intermetallic NaAu4InGa3 (No. 5) by DFT-r2SCAN -> ρ_calc 9.53 g cm⁻³, cohesive energy E_c 3.12 eV atom⁻¹, N(E_F) 0.185 per eV per atom
scandium molybdenum zinc carbide (ScMo2Zn5C2) (No. 166) by r²SCAN+rVV10 -> ρ_calc 7.10 g cm⁻³, E_hull (compound itself excluded from the hull) 127 meV/atom, cohesive energy E_c 4.13 eV atom⁻¹, N(E_F) 0.42 per eV per atom
cesium vanadium tungsten oxide (CsVWO6) (No. 46) by DFT-r2SCAN -> ρ_calc 5.80 g cm⁻³, E_hull (compound itself excluded from the hull) 0 meV/atom, cohesive energy E_c 5.85 eV atom⁻¹
K3P4F3 (No. 10) by r²SCAN+rVV10 -> ρ_calc 2.68 g cm⁻³, cohesive energy E_c 3.68 eV atom⁻¹
HoZrO3 (Pnma) by DFT-r2SCAN -> ρ_calc 8.01 g cm⁻³, E_hull (compound itself excluded from the hull) 222 meV/atom
Y(CO3)(OH) (No. 43) by DFT-r2SCAN -> ρ_calc 3.80 g cm⁻³, E_hull (compound itself excluded from the hull) 45 meV/atom, cohesive energy E_c 5.93 eV atom⁻¹
Li3HgSe (P4/nmm) by r²SCAN+rVV10 -> ρ_calc 5.48 g cm⁻³, E_hull (compound itself excluded from the hull) 88 meV/atom, cohesive energy E_c 2.58 eV atom⁻¹, N(E_F) 0.17 per eV per atom
D019 MgCd3 (P63/mmc) by DFT-r2SCAN -> ρ_calc 7.17 g cm⁻³, E_hull (compound itself excluded from the hull) -10 meV/atom, N(E_F) 0.25 per eV per atom
barium magnesium nickel hydride (BaMg2NiH8) (No. 164) by DFT-PBEsol -> ρ_calc 3.51 g cm⁻³, N(E_F) 0.11 per eV per atom
Cr4NbN5 (P-6m2) by DFT-r2SCAN -> ρ_calc 6.62 g cm⁻³, E_hull (compound itself excluded from the hull) 44 meV/atom, cohesive energy E_c 5.35 eV atom⁻¹
sodium lithium beryllium fluoride (NaLiBeF4) (No. 148) by DFT-r2SCAN -> ρ_calc 2.35 g cm⁻³, E_hull (compound itself excluded from the hull) 25 meV/atom, cohesive energy E_c 4.69 eV atom⁻¹
alpha-NbO5P by DFT-r2SCAN -> ρ_calc 4.01 g cm⁻³, E_hull (compound itself excluded from the hull) -37 meV/atom, cohesive energy E_c 6.12 eV atom⁻¹
yttrium bismuth fluoride (YBiF6) (No. 38) by DFT-r2SCAN -> ρ_calc 6.72 g cm⁻³, E_hull (compound itself excluded from the hull) 30 meV/atom, cohesive energy E_c 4.98 eV atom⁻¹
BNH2 (No. 160) by r²SCAN+rVV10 -> ρ_calc 1.82 g cm⁻³, E_hull (compound itself excluded from the hull) 38 meV/atom, cohesive energy E_c 4.61 eV atom⁻¹; vs experiment: BNH2 (tetragonal, P41212): density 1.115 g/cm³ (115 K, calculated from lattice parameters)
intermetallic YbZn5 (No. 191) by DFT-PBEsol -> ρ_calc 8.47 g cm⁻³, N(E_F) 0.56 per eV per atom
actinium tin chloride (Ac2SnCl2) (No. 164) by r²SCAN+rVV10 -> ρ_calc 6.35 g cm⁻³, E_hull (compound itself excluded from the hull) 12 meV/atom, cohesive energy E_c 4.73 eV atom⁻¹